Calculated properties

| Formula | Case | Theory | Remark | Vibrational frequency in the harmonic approximation [cm^-1] | ω_harm (D in place of H) [cm^-1] |
|---|---|---|---|---|---|
| α-cristobalite SiO2(101) with 4.9 single silanols per nm² | band of the Si-O stretch of O bonded to Hf and Si (mixed with the Hf-O stretch of O bonded to Hf and Si; one mode per cell) at the reacting site after the step Hf-O-H* + AlMe3 → Hf-O-AlMe2* + CH4 (earlier: HfCl4 binds at O-H and loses Cl as HCl, then H2O replaces the grafted group's Cl with OH, releasing HCl (three times)), 1.6 nm² cell | r2SCAN+rVV10 | such values missed their lab check in r2SCAN+rVV10; the product may have lower forms | 1026 | 1030 |